When layered perovskite Sr2RuO4 (space group I4/mmm) is calculated with DFT-LDA, the electronic density of states near the Fermi level (within about 0.2 eV) is 0.465 states/eV per atom.

When Y4SiPSe2 (space group P2/m) is calculated with HSE06 hybrid DFT, the E_f is -1.79 eV atom⁻¹.

When Cr substituting for Si in C54 TiSi2 (space group Fddd) (1 in 24) is calculated with r2SCAN meta-GGA, the electronic density of states near the Fermi level (within about 0.4 eV) is 0.406 states/eV per atom.

We ran AK13 on W substituting for Hf in HfO2 (space group P42/nmc) (1 in 16) and found that its total spin magnetic moment of the cell is 1.999 μB and its largest atomic spin magnetic moment is 1.763 μB.

We ran HSE06 hybrid DFT on a neutral Pd-on-Ga antisite in AlGa4Pd (space group #140) (supercell size: 24 atoms) and found that its electronic density of states near the Fermi level (within about 0.4 eV) is 0.275 states/eV per atom.

When a FeTi2(110) slab (space group #139) (slab thickness = 6.3 Å) is calculated with HSE06 hybrid DFT, the electronic density of states near the Fermi level (within about 0.2 eV) is 0.571 states/eV per atom.

We ran vdW-DF on an AlGeO3(10-10) slab (space group #162) (slab thickness = 8.4 Å) and found that its E_vac − E_CBM is 3.67 eV.

When RbKAsOF5 (space group #44) is calculated with DFT (PBEsol), the εs is 6.1.

When the (110) surface of CoNi4Al5 (space group C2/m) (7.6 Å film) is calculated with HSEsol, the theoretical energy gap is 0.00 eV.

When Ga3RhY2 (space group #194) is calculated with DFT (PBEsol), the mean atomic volume is 18.2 Å3/atom.

When Mg2Ge2PSbAs2 (space group #5) is calculated with mTASK (remark: doubtful), the CBM effective mass is 0.37 m0.

When As replacing N in AlGa3N3P (space group #160) (8.33% As doping) is calculated with r2SCAN meta-GGA, the lattice parameter along the a axis is 6.757 angstrom, the c-axis length is 8.334 angstrom, the avg. dopant–NN distance (4 neighbors) is 2.367 angstrom and the lattice volume change on a per-atom basis is 4.453 %.

We ran DFT-LDA on the (100) surface of Cu8In (space group I4/mmm) (11.6 Å film) (remark: doubtful: it includes the strain energy of another functional's geometry) and found that its specific surface energy is 2.20 J m⁻².

When a RuSeTe(001) slab (space group #198) (slab thickness = 12.3 Å) is calculated with HSE06 hybrid DFT, the specific surface energy is 0.99 J m⁻².

When RhIrP4 (space group #7) is calculated with r2SCAN meta-GGA, the CBM effective mass is 1.07 m0.

When Al2RhRu2Nb (space group #99) is calculated with HSE06 hybrid DFT, the electronic density of states near the Fermi level (within about 0.4 eV) is 0.326 states/eV per atom.

We ran HSE06 hybrid DFT on a neutral Ag vacancy in ScAgPtO4 (space group Imma) (28-atom cell) and found that its theoretical maximum bandgap in the neighbourhood of the Fermi energy is 2.426 eV and its theoretical energy separation between the highest filled and lowest empty states is 0.000 eV.

When GaAlGe2Se2 (space group #10) is calculated with r2SCAN+rVV10, the orientationally averaged effective hole mass (harmonic average) is 0.193 m0 and the energy of mixing ΔE_mix (reference states: GaGeSe and AlGeSe, both in space group R-3m) is -3.408 meV/atom.

We ran DFT (PBEsol) on BaSb2AlGaO7 (space group #146) and found that its mean atomic volume is 17.5 Å3/atom.

When an IrSr2O3(100) slab (space group #71) (slab thickness = 5.5 Å) is calculated with HSE06 hybrid DFT (remark: doubtful), the work function is 3.31 eV.

We ran vdW-DF3-opt2 on a neutral vacant Rh site in In4Pd2Rh (space group #139) (supercell size: 28 atoms) and found that its electronic density of states near the Fermi level (within about 0.4 eV) is 0.456 states/eV per atom.

We ran DFT (PBEsol) on Pb replacing Si (site 1 of 2) in Pt2Si (space group #157) (1 out of 9) and found that its energy of substitution is 3.41 eV.

We ran BEEF-vdW on an AlCdCuS3(010) slab (space group #8) (slab thickness = 5.7 Å) and found that its ionization potential is 5.45 eV.

We ran r2SCAN meta-GGA on a neutral As vacancy in InGa3P3As (space group Amm2) (32-atom cell, from the pure elements) and found that its formation energy is 3.82 eV.